DFT results

| Compound | Symmetry | Case | Theory | Remark | Result |
|---|---|---|---|---|---|
| cubic yttrium oxide | - | V_Y–V_O center, charge -2, spin 1/2, on the Y site with 6 O at a mean 2.28 Å, about C1 symmetry, nucleus: O with 4 Y at 2.25 to 2.30 Å, 6.26 Å from the atom with the most spin | HSE06 | - | principal component of A(¹⁷O) with the smallest absolute value -8.25 MHz; intermediate-magnitude principal value of the ¹⁷O hyperfine tensor -8.30 MHz; largest-magnitude principal value of the ¹⁷O hyperfine tensor -13.1 MHz; core-polarisation term of the isotropic ¹⁷O HFCC 1.13 MHz |
| O on N's site with added H near the interface of Si3N4 on the polar faces of Al0.25Ga0.75N | - | in the Al0.25Ga0.75N layer, 4.1 Å from its metal-polar (0001) boundary with Si3N4 (interface 1) | HISS | one site in one model; a metastable level in HSE06; the passivant doesn't stay bonded at the defect; the same calculation in HSE06 missed its lab check | Et − Ev (+1/0), Al0.25Ga0.75N 1.71 eV |
| (101)-oriented alpha-cristobalite SiO2 with 4.9 Q3 Si-OH surface sites per nm² | - | band of the Si-O stretch of OH bonded to Si (mixed with the motion of the slab's own bonds; the higher in wavenumber of 2 such; 3 modes per cell) at the reacting site before the step O-Hf(C5H5)2Cl* + H2O → O-Hf(C5H5)2(OH)* + HCl (earlier: HfCp2Cl2 binds at O-H and loses Cl as HCl), supercell cross-section 1.6 nm² | r2SCAN+rVV10 | - | average length of the bonds undergoing the stretching vibration 1.622 Å; bond-parallel Cartesian force constant k∥ between the two bonded atoms 27.2 eV/Å²; relative contribution of the named vibration to the band 60 % |
| short-circuited Ru(0001)/Hf0.5Zr0.5O2(111)/Ru(0001) capacitor with a polar Pca2_1 film | - | 6 cation planes thick, ordered alloy, hcp Ru strained to fit the film, abrupt single-domain model, polarization counted from cubic fluorite, with Sc in place of all the outermost cations and 1/2 O removed for each outermost cation at its top interface, polarized away from the top interface | RPBE on r2SCAN+rVV10 geometries | the same calculation in HSE06 missed its lab check | Schottky barrier for electrons ΦBn (P away from the contact) 1.97 eV; electron SBH at the interface on the head side of the polarization vector 1.77 eV; p-type Schottky barrier with polarisation pointing away from the interface 2.13 eV; hole SBH at the interface on the head side of the polarization vector 2.33 eV |
| diamond cubic silicon | #227 | Se_Si–Ga_Si center, total spin moment of 0 μB in the +1 charge state and 1 μB in the 0 charge state | HISS | such values missed their lab check | Franck–Condon shift dFC in charge state +1, from the geometry of charge state 0 0.04 eV; Huang–Rhys factor for lattice relaxation after the charge-state change 0 → +1, evaluated in charge state +1 1.9; effective mode energy in charge state +1, one-dimensional +1/0 configuration coordinate 23 meV; Franck–Condon shift dFC in charge state 0, from the geometry of charge state +1 0.04 eV; Huang–Rhys factor for lattice relaxation after the charge-state change +1 → 0, evaluated in charge state 0 1.7; effective mode energy in charge state 0, one-dimensional +1/0 configuration coordinate 21 meV |
| reaction Ti(N(CH3)2)3(Cp)* → Ti(N(CH3)2)3* + (Cp)* on Si-terminated C54-TiSi2(111) precovered with 7.7 CH3 per nm² | - | cell cross-section 1.82 nm^2 | RPBE//rev-vdW-DF2 | the surface itself rearranges; only an estimate, as no saddle converged; it binds differently on the clean surface | TS energy shift, covered minus clean surface, gas-referenced 1.17 eV |
| H2O* → OH* + H*, Ru(10-15), 1.2 chd nm⁻² precoverage | - | 1.69 nm² cell, chd: 1,3-cyclohexadiene | RPBE//rev-vdW-DF2 | any barrier to entering the layer is left out | energy of the activated complex relative to the reactant in the gas phase 0.53 eV |
| rutile titanium dioxide | - | Ir_Ti, charge +3, spin 1, about D2h symmetry, nucleus: Ti with 6 O at 1.84 to 2.10 Å, 3.08 Å from the atom with the most spin, mean of 2 alike | PBEsol on HSE06 geometries | hardly checked against measurements for such a metal; the ground state is unsure | isotropic part of the ⁴⁷Ti hyperfine tensor -5.21 MHz; ⁴⁷Ti anisotropic hyperfine coupling b (A∥ = a + 2b) -1.18 MHz |